one NH<sub>3</sub> molecule on free-standing monolayer hexagonal BN with a 13-atom nanopore (the three rings meeting at one B) whose 9 rim atoms each bear a single H by r²SCAN+rVV10 (remark: r2SCAN+rVV10 missed its lab check on the few such cases measured; only a gas that has settled in a well meets a barrier) → energy at the top of the permeation barrier, measured from the gas-phase level -0.285 eV